Calculations on thermal atomic layer deposition of CoSi from CoCl2, followed by SiH4 and then H2, on the mixed Co/Si-terminated CoSi(100) surface (doses: 10 Pa for 2 s then 100 Pa for 10 s then 100 Pa for 10 s, with 5 s purges) with a mean-field microkinetic model on optB88-vdW//rev-vdW-DF2 (worse than guessing on published processes) (remark: this model missed its lab check; growth from the precursor alone may be false; some by-products' volatility is assumed; unlimited, CVD-like growth from an endless supply of gas, off the film's composition; the amount may depend on the film's assumed reach) yield a net Co GPC at 400 °C of 35 atoms/nm² and a net Si GPC at 400 °C of 71 atoms/nm².
Calculations on thermal ALD of CoSi2 on Si-terminated CoSi2(111) from CoCl2, then Si3H8 (doses: 10 Pa for 2 s then 100 Pa for 10 s, with 5 s purges) with a mean-field microkinetic model on RPBE//rev-vdW-DF2 (worse than guessing on published processes) (remark: this model missed its lab check; growth from the precursor alone may be false; some by-products' volatility is assumed; saturation is unsure, as dense layers rebuild the surface; no growth of CoSi2; that may be false, as this functional puts deposition too far uphill) yield a net Co GPC at 200 °C of 0.15 atoms/nm² and a net Si GPC at 200 °C of 0.00 atoms/nm².